First-principles data

cyclo[CCCHCHCH] adsorbed on Co/Si-terminated CoSi(100) by rev-vdW-DF2 (remark: this method missed its lab check) => formation energy (against CH4(g) and H2(g)) 6.13 eV
B-doped wurtzite AlN with B on 8.33% of cation sites, confined to alternate (0001) planes, unstrained Al$_{44}$B$_4$N$_{48}$ supercell by HSE06 on r2SCAN+rVV10 geometries (remark: this method missed its lab check) => calculated band gap (counting any defect levels) 5.70 eV
Cl on O's site in amorphous Ga-Zn oxide (Ga:Zn = 2:1), at an O site originally bonded to Ga at 1.84 Å, Ga at 1.88 Å, Zn at 1.96 Å, Fermi level at the conduction band minimum, against ½Cl2 and ½O2 by r2SCAN meta-GGA (remark: a learned potential made the glass; not checked against measurements; one site in one model; includes a lasting rearrangement of the glass) => formation energy (charge -1) 2.99 eV
single Pt atom on Se-deficient freestanding monolayer 1T-PtSe$_2$, with a closest pair of Se atoms removed from the top and bottom surfaces, adsorption geometry, 46-atom sheet under periodic boundary conditions by r2SCAN+rVV10 => highest filled level relative to the vacuum (on the atom's side) -5.52 eV, lowest empty level relative to the vacuum (on the atom's side) -4.69 eV
aqueous Si-N acid hydrolysis of Si(NH$_2$)F$_2$-NHSiH$_3$ (SiN cluster model) with H$_3$O⁺, 3 additional explicit H₂O, etchant at 1 mol L⁻¹, associative reaction path by r2SCAN-D4/SMD//B3LYP-D4 (remark: this method missed its lab check) => Gibbs energy of the reactant complex relative to the separated reactants (25 °C) 27.4 kJ/mol, Gibbs energy of the first transition state relative to the separated reactants (Si-O forms, 25 °C) 37.6 kJ/mol, Gibbs energy of the first intermediate relative to the separated reactants (adduct, 25 °C) -17.2 kJ/mol, Gibbs energy of the second intermediate relative to the separated reactants (adduct, 25 °C) -20.6 kJ/mol, Gibbs energy of the third transition state relative to the separated reactants (2 H transfers, 25 °C) -15.0 kJ/mol, Gibbs energy of the third intermediate relative to the separated reactants (adduct, 25 °C) -40.7 kJ/mol
freestanding (100)-oriented tetragonal ZrO$_2$ (P42/nmc) thin film with a thickness of 8 cation layers, indexing cell: 3.6 × 3.6 × 5.2 Å, supercell: 2×1, surfaces: bare by LDA on r2SCAN+rVV10 geometries (remark: not checked against measurements) => energy of the crystal that it was cut from relative to the bulk monoclinic (P21/c) phase 54.7 meV per cation
a-Si$_3$N$_4$ with 4.3 NH$_2$/nm² and 4.3 NH/nm², reaction N-H* + Mo(PhEt)2 → N-Mo(PhEt)(PhEt·H)* (Mo(PhEt)2 = bis(ethylbenzene)molybdenum), surface cell area 1.16 nm² by HSE06-D3(BJ)//r2SCAN+rVV10 (remark: not checked against measurements; a structure isn't fully relaxed; its edge-sharing tetrahedra may be unusually reactive; one patch of a glass that a learned potential made; the slab has a lower form) => reaction energy (from the separated reactants to the adsorbed products, with the surface annealed) 0.19 eV
gas-phase dissociative ionization e⁻ + BCl(NEt2) → BCl⁺ + NEt2 + 2 e⁻ by r2SCAN-D4//ωB97X-D3(BJ) (remark: not checked against measurements) => thermochemical threshold energy at 0 K 13.36 eV
elementary step SiF$_2$(CH$_3$)$_2$* + * → SiF(CH$_3$)$_2$* + F* on W(110) by RPBE//rev-vdW-DF2 (remark: DFT didn't follow the whole path; the reactant is unbound in this method, so this means little) => activation barrier from the adsorbed reactant 0.57 eV
non-crystalline HfO$_2$ with 6.7 surface OH groups per square nanometer, reaction O-H* + MoCl5 → O-MoCl4* + HCl at a full inhibitor layer of butylphosphonic acid (bound by BuPO3H2 + OH* → PC4H10O3* + H2O; 3.3 per nm²), less one molecule per cell,, surface cell area 1.19 nm² by HSE06-D3(BJ)//r2SCAN+rVV10 (remark: not checked against measurements; a product has no bond to the surface, and might desorb; one patch of a glass that a learned potential made) => reaction energy (from the separated reactants to the adsorbed products) -2.03 eV
gaseous WO3, name: tungsten trioxide by ωB97M-V without VV10//ωB97X-D3(BJ) (remark: not checked against measurements) => mean static electronic polarizability 6.61 Å³
La,Y-codoped polar orthorhombic (Pca2_1) Hf$_{0.5}$Zr$_{0.5}$O$_2$ with La on 3.12% and Y on 3.12% of the cation sites and compensating vacancies on 1.56% of the O sites, zero stress, one Hf$_{15}$Zr$_{15}$LaYO$_{63}$ SQS supercell, best unconstrained minimum-energy path found for switching 32 f.u. by HSE06 on r2SCAN+rVV10 geometries => calculated band gap (at the transition state) 5.51 eV